ZrHf₅Se₈ in P1, uniaxially strained by -0.5% along [001] / WC / N(E) within ~0.4 eV of EF: 0.495 states/eV per atom
Ni₉Pt₂Ge in I4/mmm, ordered I4/mmm structure with 67% unlike-atom pairs / BEEF-vdW / N(E) within ~0.4 eV of EF: 1.354 states/eV per atom / degree of spin polarisation around EF: -40.53 % / maximum local spin moment: 0.569 μ_B
Ti3CoS6 in R3, R3 order with 50% unlike pairs / DFT-PBEsol / N(E) within ~0.4 eV of EF: 0.616 states/eV per atom / degree of spin polarisation around EF: 5.60 % / maximum local spin moment: 0.864 μ_B / E − E(R3̄ ordering): 67.14 meV/atom
IrCuAg₂Co₂ in C2/m / HSEsol / N(E) within ~0.4 eV of EF: 0.301 states/eV per atom / degree of spin polarisation around EF: -22.37 % / maximum local spin moment: 2.303 μ_B